At the DFT (r2SCAN) level, RbMoBr<sub>4</sub> (space group No. 15) shows a largest atomic magnetic moment of 2.16 μ_B, a μ<sub>0M</sub> of 0.00 T and a magnetic energy difference ΔE = E<sub>other</sub> − E<sub>FM</sub> (lowest-energy other order) of -11 meV per magnetic atom.

At the r2SCAN+rVV10 level, BiMnTe2I (space group R3m) shows a largest atomic magnetic moment of 4.52 μ_B, a μ<sub>0M</sub> of 0.00 T and a magnetic energy difference ΔE = E<sub>other</sub> − E<sub>FM</sub> (lowest-energy other order) of -2 meV per magnetic atom.

According to r2SCAN+U, V<sub>3</sub>O<sub>4</sub>F<sub>2</sub> (space group No. 31) has a largest atomic magnetic moment of 1.49 μ_B and a μ<sub>0M</sub> of 0.61 T.

At the r2SCAN+U+rVV10 level, Mn<sub>2</sub>Ge<sub>3</sub>O<sub>8</sub> (space group No. 186) shows a largest atomic magnetic moment of 4.17 μ_B, a μ<sub>0M</sub> of 0.00 T and a magnetic energy difference ΔE = E<sub>other</sub> − E<sub>FM</sub> (lowest-energy other order) of -12 meV per magnetic atom.

At the r2SCAN+rVV10 level, NaRuO<sub>3</sub> (space group No. 12) shows a largest atomic magnetic moment of 1.37 μ_B and a μ<sub>0M</sub> of 0.00 T.

At the r2SCAN+U level, Pb3W2Tc2O13 (space group Cm) shows a largest atomic magnetic moment of 1.43 μ_B, a μ<sub>0M</sub> of 0.00 T and a magnetic energy difference ΔE = E<sub>other</sub> − E<sub>FM</sub> (lowest-energy other order) of -82 meV per magnetic atom.

At the DFT (r2SCAN) level, GdVWO<sub>6</sub> (space group No. 4) shows a largest atomic magnetic moment of 6.86 μ_B, a μ<sub>0M</sub> of 0.00 T and a magnetic energy difference ΔE = E<sub>other</sub> − E<sub>FM</sub> (lowest-energy other order) of -10 meV per magnetic atom.

At the DFT (r2SCAN) level, MnSe (space group No. 9) shows a largest atomic magnetic moment of 4.25 μ_B, a μ<sub>0M</sub> of 0.38 T and a magnetic energy difference ΔE = E<sub>other</sub> − E<sub>FM</sub> (lowest-energy other order) of -231 meV per magnetic atom.